compound & case & method & remark & ΔE$_{rxn}$ (species adsorbed separately) [eV] \\
\hline
the reaction CHCHCC* → C2H2* + C2* on Mo(111) & - & RPBE//rev-vdW-DF2 & not checked against measurements & -0.45 \\
reaction Ru(tmm)* + O* → Ru* + CH2C(CH2)CH2O* on Ru(10-11) & tmm: trimethylenemethane & r²SCAN+rVV10//rev-vdW-DF2 & this method puts whole depositions too far uphill & 1.10 \\